Task: estimate the r²SCAN result for orthorhombic LiRhGeO4 (Imma, #74).
Answer: volume 10 Å3/atom

Q: What does r²SCAN+rVV10 give for monoclinic TiWO4 (P2_1/c, #14)?
A: The volume is 11 Å3/atom.

Q: What does r²SCAN+U give for CuPt2GaO6 (C2/m)?
A: The volume is 14 Å3/atom.

Task: estimate the r²SCAN+rVV10 result for tetragonal ScTh2O2S3 (I4/mmm, #139).
Answer: volume 19 Å3/atom